DFT results

With r²SCAN, we obtain for a Ru atom occupying a Si lattice site in zinc-blende GeSi (space group F-43m, No. 216) a shortest Ru–Ge bond length, q = 0 of 2.38 Å, a ruthenium displacement from the lattice site in the 0 charge state of 0.07 Å, a shortest Ru–Ge bond length, q = -1 of 2.36 Å and a ruthenium displacement from the lattice site in the -1 charge state of 0.10 Å.